Computed values

Fe9Zr2La (R-3m)
functional: r2SCAN
enthalpy of formation: -0.05 eV/atom

In2Ti8Sb (C2/m)
functional: r2SCAN
Sb 5s electron count per atom (filled states): 1.5
DOS-weighted average of E − E_F over occupied Sb 5s states: -10.79 eV
Sb 5p electron count per atom (filled states): 3.8
DOS-weighted average of E − E_F over occupied Sb 5p states: -4.21 eV

LaFrS2 (R-3m)
functional: r2SCAN+rVV10
EFG tensor eigenvalue V_zz for Fr: -35.9 ×10²¹ V/m²
EFG asymmetry parameter η at the Fr site: 0.00
EFG tensor eigenvalue V_zz for La: 6.90 ×10²¹ V/m²
EFG asymmetry parameter η at the La site: 0.00
unsigned quadrupole coupling constant (QCC) of La: 34.4 MHz
highest pure quadrupole resonance frequency of lanthanum: 7.37 MHz

Ca3Mg3InGa2 (P-62m)
functional: r2SCAN
enthalpy of formation: -0.39 eV/atom

AlPt8La3 (R3m)
functional: r2SCAN
imaginary part of the interband dielectric function at 3 eV: 16
imaginary part of the interband dielectric function at 5 eV: 9.0

Nb4Li3NaO12 (Im-3)
functional: r2SCAN
enthalpy of formation: -2.76 eV/atom

In3Cu2Mg4 (C2/m)
functional: r2SCAN
enthalpy of formation: -0.08 eV/atom

CsPbVS4 (P21/m)
functional: r2SCAN+rVV10
electron density-of-states effective mass: 4.2 m0
conduction band effective density of states N_c at 300 K: 2.1e+20 per cm³
splitting between the lowest and second-lowest conduction bands: 0.01 eV
effective mass (holes): 1.9 m0
m*_DOS,h: 3.4 m0
effective DOS N_v (T = 300 K): 1.6e+20 per cm³

Pu3PaCs3Se8 (R-3m)
functional: r2SCAN+rVV10
ratio of bulk to shear moduli (K/G): 1.76
v_l: 2.98 km s⁻¹
transverse speed of sound: 1.70 km s⁻¹
average sound velocity: 1.89 km s⁻¹
T_Debye: 171 K
amorphous limit of the lattice thermal conductivity: 0.33 W/m·K

C6H10GdN3O11P2 (C2/c)
functional: r2SCAN+rVV10
Gd 5d electron count per atom (filled states): 1.2
Gd 5d-band center vs. VBM (occupied states): -3.99 eV
Gd 4f electron count per atom (filled states): 7.1
Gd 4f-band center vs. VBM (occupied states): -2.30 eV
C 2p electron count per atom (filled states): 2.6
C 2p-band center vs. VBM (occupied states): -5.26 eV

V2UAg2Se6 (C2/m)
functional: r2SCAN
ΔE_hull: 6 meV per atom
cohesive energy of the solid: 4.16 eV/atom
calculated density: 6.72 g cm⁻³
energy of formation including the spin-orbit interaction: -0.920 eV/atom

MgBaSi (P4/nmm)
functional: r2SCAN
EFG asymmetry parameter η at the Si site: 0.00